DFT results

DFT (r2SCAN) run on 3C-germanium carbide finished: E_f = 0.37 eV atom⁻¹
HSE06+D3 run on YSbO2S (Pnma, No. 62) finished: E_f = -2.14 eV atom⁻¹
DFT (r2SCAN) run on ThB2C2 (P4/mbm, No. 127) finished: E_f = -0.45 eV atom⁻¹
DFT (r2SCAN) run on HfZr6Se8 (Fm-3m) finished: E_f = -1.30 eV atom⁻¹